When a (101)-oriented surface of Sr5Bi3O (space group I4/mcm, tetragonal) is calculated with r²SCAN+rVV10 (remark: perhaps lowered by a distortion), the γ_surf is 0.69 J/m^2.